Calculated properties

At the PBE level, a neutral Sn vacancy in Au5Sn [R32] (24-atom cell) (remark: doubtful) shows a density of states within about 0.4 eV of the Fermi level of 0.359 states/eV per atom. At the WC level, orthorhombic Sr₂Cu₃O₅ [Immm] shows a calculated band gap of 0.00 eV.